A neutral vacancy on the nitrogen sublattice (V_N) in Ni2NH in P-4m2 (32-site supercell) was studied in PBEsol, where its mean outward shift of the defect site's first shell of neighbours equals -0.165 Å and its largest shift of a host atom equals 0.188 Å.